Computed values

formula & system & theory & remark & result \\
\hline
amorphous Al2O3 with 7.2×10¹⁴ OH/cm² & reaction [C2H5O]* + MoCl5 → Cl* + [C2H5O]MoCl4 at a full inhibitor layer of ethanol (bound by EtOH + OH* → C2H5O* + H2O; 5.4 per nm²), less one molecule per cell,, 1.11 nm² periodic slab, gas held at 10 Pa & transition-state theory on r2SCAN+rVV10 & not checked against measurements; in the adsorbed product the ligand only bridges to the surface; no saddle was found; one patch of a glass that a learned potential made; the products lie above the transition state; the slab has a lower form; with estimated vibrations & log10 of the net rate per site in s⁻¹, ignoring competing reactions (250 °C) 3.3; log10 of the net rate per site in s⁻¹, ignoring competing reactions (400 °C) 3.4; log10 of the net rate per site in s⁻¹, ignoring competing reactions (550 °C) 2.6 \\
amorphous SiO2 with 4.1×10¹⁴ OH/cm² & reaction O-[C6H15Si]* + Hf(NMe2)4 → O-Hf(NMe2)3* + [C6H15Si]NMe2 (Hf(NMe2)4 = tetrakis(dimethylamido)hafnium) at a full inhibitor layer of butyl(dimethylamino)dimethylsilane (bound by SiMe2(nBu)(NMe2) + H* → SiC6H15* + C2H7N; 2.1 per nm²), less one molecule per cell,, 1.45 nm² periodic slab, gas held at 10 Pa & transition-state theory on rev-vdW-DF2//r2SCAN+rVV10 & not checked against measurements; an unconfirmed saddle; one patch of a glass that a learned potential made; the slab has a lower form; with estimated vibrations & log10 of the net rate per site in s⁻¹, ignoring competing reactions (150 °C) -19.7; log10 of the net rate per site in s⁻¹, ignoring competing reactions (250 °C) -17.0; log10 of the net rate per site in s⁻¹, ignoring competing reactions (350 °C) -15.1 \\
W(110) (clean surface) & reaction Zr(NMe2)4 → C8H23N4Zr* + H* (by C-H scission; Zr(NMe2)4 = tetrakis(dimethylamido)zirconium) at a full inhibitor layer of bis(dimethylamino)dimethylsilane (bound by SiMe2(NMe2)2 → SiC4H12N* + C2H6N*; 1.3 per nm²), less one molecule per cell,, 1.48 nm² periodic slab, gas held at 10 Pa & transition-state theory on optB88-vdW//r2SCAN+rVV10 & not checked against measurements; its electronic state is in doubt; with estimated vibrations & log10 of the net rate per site in s⁻¹, ignoring competing reactions (150 °C) 4.2; log10 of the net rate per site in s⁻¹, ignoring competing reactions (250 °C) 4.1; log10 of the net rate per site in s⁻¹, ignoring competing reactions (350 °C) 4.1 \\
amorphous Si3N4 with 4.3 NH2 and 4.3 NH per nm² & reaction [C2H3O2]* + HfCp2Me2 → Me* + [C2H3O2]Hf(C5H5)2Me (HfCp2Me2 = bis(cyclopentadienyl)dimethylhafnium) at a full inhibitor layer of acetic acid (bound by AcOH + NH2* → C2H3O2* + NH3; 4.3 per nm²), 1.16 nm² cell, gas at 10 Pa & transition-state theory on ωB97M-V//r2SCAN+rVV10 & not checked against measurements; from a constrained structure, not a true saddle; its edge-sharing tetrahedra may be unusually reactive; one patch of a glass that a learned potential made; other bonds change too; the slab has a lower form; the true top may be higher; with estimated vibrations & log10 of the net rate per site in s⁻¹, ignoring competing reactions (150 °C) -23.5; log10 of the net rate per site in s⁻¹, ignoring competing reactions (250 °C) -19.6; log10 of the net rate per site in s⁻¹, ignoring competing reactions (350 °C) -16.9 \\
Cu(111) (clean surface) & reaction [C6H8]H* + RuO4 → [C6H8]ORuO2(OH)* at a full inhibitor layer of 1-hexyne (bound by BuCCH → C6H9* + ½ H2; 6.1 per nm²), 1.48 nm² periodic slab, gas held at 10 Pa & transition-state theory on rev-vdW-DF2//r2SCAN+rVV10 & not checked against measurements; an unconfirmed saddle; each molecule is taken to wait as the bound ion; the adsorbed precursor is ionized, so this holds only at about one per cell; with estimated vibrations & log10 of the net rate per site in s⁻¹, ignoring competing reactions (150 °C) -3.6; log10 of the net rate per site in s⁻¹, ignoring competing reactions (250 °C) -3.0; log10 of the net rate per site in s⁻¹, ignoring competing reactions (350 °C) -4.2 \\
bare Mo(110) & reaction GaMe3 → C3H8Ga* + H* (by C-H scission; GaMe3 = trimethylgallium) at a full inhibitor layer of butanethiol (bound by BuSH → C4H9S* + ½ H2; 5.9 per nm²), less one molecule per cell,, 1.54 nm² cell, gas at 10 Pa & transition-state theory on r2SCAN+rVV10 & not checked against measurements; assumes that the H is carried off; from a constrained structure, not a true saddle; other bonds change too; the top may be a constrained point on the way into the layer; with estimated vibrations & log10 of the net rate per site in s⁻¹, ignoring competing reactions (150 °C) -8.4; log10 of the net rate per site in s⁻¹, ignoring competing reactions (250 °C) -6.8; log10 of the net rate per site in s⁻¹, ignoring competing reactions (350 °C) -5.7 \\
Ru(0001) (clean surface) & reaction [C6H17N2Si]* + HfCpCl3 → Cl* + [C6H17N2Si]Hf(C5H5)Cl2* (HfCpCl3 = trichloro(cyclopentadienyl)hafnium) at a full inhibitor layer of bis(dimethylamino)dimethylsilane (bound by SiMe2(NMe2)2 → SiC6H17N2* + ½ H2; 1.9 per nm²), 1.57 nm² periodic slab, gas held at 10 Pa & transition-state theory on rev-vdW-DF2//r2SCAN+rVV10 & not checked against measurements; from a constrained structure, not a true saddle; the product can fall back, so it assumes a further step that takes 1 s; with estimated vibrations & log10 of the net rate per site in s⁻¹, ignoring competing reactions (150 °C) -11.9; log10 of the net rate per site in s⁻¹, ignoring competing reactions (250 °C) -12.4; log10 of the net rate per site in s⁻¹, ignoring competing reactions (350 °C) -12.7 \\
amorphous HfO2 with 6.7×10¹⁴ OH/cm² & reaction [C3H7O]* + HfCp(NMe2)3 → NMe2* + [C3H7O]Hf(C5H5)(NMe2)2 (HfCp(NMe2)3 = (cyclopentadienyl)tris(dimethylamido)hafnium) at a full inhibitor layer of isopropanol (bound by iPrOH + OH* → C3H7O* + H2O; 5.0 per nm²), less one molecule per cell,, 1.19 nm² periodic slab, gas held at 10 Pa & transition-state theory on ωB97M-V//r2SCAN+rVV10 & not checked against measurements; from a constrained structure, not a true saddle; one patch of a glass that a learned potential made; the final products' energy is unknown; with estimated vibrations & log10 of the net rate per site in s⁻¹, ignoring competing reactions (150 °C) -44.0; log10 of the net rate per site in s⁻¹, ignoring competing reactions (250 °C) -37.0; log10 of the net rate per site in s⁻¹, ignoring competing reactions (350 °C) -32.2 \\
amorphous WO3 with an OH density of 4.1 nm⁻², as a model of native W oxide & reaction OH* + BuPO3H2 → O2P(OH)Bu* + H2O (BuPO3H2 = butylphosphonic acid), 1.46 nm² periodic slab, gas held at 10 Pa & transition-state theory on r2SCAN+rVV10 & this method missed its lab check on sticking probabilities; an upper limit; from a constrained structure, not a true saddle; one patch of a glass that a learned potential made; with estimated vibrations & log10 of the net rate per site in s⁻¹, ignoring competing reactions (150 °C) -0.5; log10 of the net rate per site in s⁻¹, ignoring competing reactions (250 °C) 1.7; log10 of the net rate per site in s⁻¹, ignoring competing reactions (350 °C) 1.3; log10 of the net rate per site in s⁻¹, ignoring competing reactions (450 °C) 0.6 \\
amorphous TiO2 with 4.1×10¹⁴ OH/cm² & reaction O-H* + Hf(NMe2)4 → O-Hf(NMe2)3* + HNMe2 (Hf(NMe2)4 = tetrakis(dimethylamido)hafnium) at a full inhibitor layer of bis(dimethylamino)dimethylsilane (bound by SiMe2(NMe2)2 + H* → SiC4H12N* + C2H7N; 2.0 per nm²), less one molecule per cell,, 1.46 nm² periodic slab, gas held at 10 Pa & transition-state theory on optB88-vdW//r2SCAN+rVV10 & not checked against measurements; an unconfirmed saddle; one patch of a glass that a learned potential made; with estimated vibrations & log10 of the net rate per site in s⁻¹, ignoring competing reactions (150 °C) 3.9; log10 of the net rate per site in s⁻¹, ignoring competing reactions (250 °C) 4.1; log10 of the net rate per site in s⁻¹, ignoring competing reactions (350 °C) 3.9 \\
clean TiN(100) & reaction [C4H9S]* + WCl5 → Cl* + [C4H9S]WCl4 at a full inhibitor layer of butanethiol (bound by BuSH → C4H9S* + ½ H2; 5.6 per nm²), 1.78 nm² periodic slab, gas held at 10 Pa & transition-state theory on optB88-vdW//r2SCAN+rVV10 & not checked against measurements; from a constrained structure, not a true saddle; in the adsorbed product the ligand only bridges to the surface; other bonds change too; the reference layer relaxed to a lower form; the top may be a constrained point on the way into the layer; with estimated vibrations & log10 of the net rate per site in s⁻¹, ignoring competing reactions (250 °C) -22.1; log10 of the net rate per site in s⁻¹, ignoring competing reactions (400 °C) -17.4; log10 of the net rate per site in s⁻¹, ignoring competing reactions (550 °C) -14.4 \\
Co(0001) (clean surface) & reaction MoO2Cl2 → MoOCl2* + O* at a full inhibitor layer of acetylacetone (enol) (bound by Hacac → C5H7O2* + ½ H2; 2.7 per nm²), 1.47 nm² periodic slab, gas held at 10 Pa & transition-state theory on optB88-vdW//r2SCAN+rVV10 & not checked against measurements; from a constrained structure, not a true saddle; the adsorbed precursor is ionized, so this holds only at about one per cell; the inhibitors move aside, over an unknown barrier; the product can fall back, so it assumes a further step that takes 1 s; the top may be a constrained point on the way into the layer; with estimated vibrations & log10 of the net rate per site in s⁻¹, ignoring competing reactions (250 °C) -5.8; log10 of the net rate per site in s⁻¹, ignoring competing reactions (400 °C) -7.5; log10 of the net rate per site in s⁻¹, ignoring competing reactions (550 °C) -8.5 \\